Calculated properties

According to B2GP-PLYP-D3(BJ)//ωB97X-D3(BJ), the reaction IrI2(g) + e⁻ → IrI⁺(g) + I(g) + 2e⁻ (remark: not checked against measurements; includes a large, rough spin-orbit shift) has a thermochemical threshold energy at 0 K of 11.31 eV.